FeZrF$_{6}$ (P$\bar{1}$) by r²SCAN+U -> nearest-neighbour Zr–F distance 2.01 angstrom, nearest-neighbour Fe–F distance 2.02 angstrom
Cu$_{2}$PdGeS$_{4}$ (I$\bar{4}$2m) by DFT (r2SCAN) -> nearest-neighbour Ge–S distance 2.24 angstrom, nearest-neighbour Cu–S distance 2.29 angstrom, nearest-neighbour Pd–S distance 2.38 angstrom
Na$_{4}$Ba$_{2}$SrAs$_{4}$ (Immm) by r²SCAN+rVV10 -> nearest-neighbour spacing d(As–As) 2.52 angstrom, nearest-neighbour Na–As distance 2.92 angstrom, nearest-neighbour Sr–As distance 3.25 angstrom, nearest-neighbour Na–Ba distance 3.41 angstrom
Mn$_{2}$Te$_{3}$ (C2/m) by r²SCAN+rVV10 -> nearest-neighbour Mn–Te distance 2.74 angstrom
ordered Ge$_{0.125}$Si$_{0.875}$ (P$\bar{4}$3m) by DFT (r2SCAN) -> nearest-neighbour spacing d(Si–Si) 2.36 angstrom, nearest-neighbour Ge–Si distance 2.39 angstrom
AgCrSnSe$_{3}$ (Cmcm) by DFT (r2SCAN) -> nearest-neighbour Ag–Se distance 2.53 angstrom, nearest-neighbour Cr–Se distance 2.55 angstrom, nearest-neighbour Sn–Se distance 2.71 angstrom
CuV$_{2}$F$_{12}$ (P$\bar{1}$) by r²SCAN+rVV10 -> nearest-neighbour V–F distance 1.71 angstrom, nearest-neighbour Cu–F distance 1.90 angstrom
Ca$_{5}$Ga$_{2}$Si (I4/mcm) by DFT (r2SCAN) -> nearest-neighbour spacing d(Ga–Ga) 2.44 angstrom, nearest-neighbour Ca–Ga distance 3.14 angstrom, nearest-neighbour Ca–Si distance 3.27 angstrom
lawsonite (CaAl$_{2}$Si$_{2}$O$_{7}$(OH)$_{2}$·H$_{2}$O) (Pnma) by DFT (r2SCAN) -> nearest-neighbour H–O distance 0.96 angstrom, nearest-neighbour Si–O distance 1.62 angstrom, nearest-neighbour Al–O distance 1.87 angstrom, nearest-neighbour Ca–O distance 2.38 angstrom
Rb$_{3}$Au$_{3}$Bi$_{2}$ (R$\bar{3}$m) by r²SCAN+rVV10 -> nearest-neighbour Au–Bi distance 2.76 angstrom, nearest-neighbour spacing d(Rb–Rb) 3.46 angstrom, nearest-neighbour Rb–Bi distance 3.62 angstrom
C8H20Cl2N2O3Pt (P-1) by r²SCAN+rVV10 -> nearest-neighbour Pt–Cl distance 2.31 angstrom
Cu$_{5}$RhBr$_{12}$ (C2/m) by r²SCAN+U+rVV10 -> nearest-neighbour Cu–Br distance 2.44 angstrom, nearest-neighbour Rh–Br distance 2.48 angstrom